First-principles data

P₄Te₃ (space group R3̄m, #166)
functional: PBEsol
N(E) within ~0.2 eV of EF: 0.175 states/eV per atom
isotropic shear modulus μ (Hill approximation): 40.16 GPa
Hill Young's modulus EH: 100.0 GPa
elastic constant C11: 122.8 GPa
elastic constant C12: 51.13 GPa
elastic constant C13: 42.18 GPa

rock-salt ScSe (space group Fm-3m), -2% biaxial strain in the (001) plane
functional: LDA
remark: without LO-TO splitting
highest optical phonon frequency at Γ: 290 1/cm

ordered Sn₀.₁₂₅Ge₀.₇₅Si₀.₁₂₅ (space group I4̄, #82)
functional: SCAN+rVV10
calculated minimum direct band gap: 0.176 eV

SbNO (space group Cc, #9)
functional: r2SCAN
mass per unit volume: 4.177 g/cm³
average distance from each atom to its closest neighbor: 1.937 angstrom
length of lattice vector a: 7.788 angstrom
lattice parameter b: 7.843 angstrom
unit-cell parameter c: 5.260 angstrom
β angle of the conventional unit cell: 131.3 degrees

SrCd2As2 (space group R-3m)
functional: optB88-vdW
N(E) within ~0.2 eV of EF: 0.072 states/eV per atom

CsCdInBr₂Cl₄ (space group C2, #5)
functional: PBEsol
volume: 35 Å³ per atom

TiNbSe₄ (space group P3̄m1, #164)
functional: r2SCAN+D3(BJ)
remark: without LO-TO splitting
highest optical phonon frequency at Γ: 325 1/cm

MgHgZnTe₃ (space group Cm, #8)
functional: r2SCAN
length of lattice vector a: 14.95 angstrom
lattice parameter b: 4.506 angstrom
unit-cell parameter c: 6.396 angstrom
mass per unit volume: 5.735 g/cm³
average distance from each atom to its closest neighbor: 2.705 angstrom
β angle of the conventional unit cell: 115.2 degrees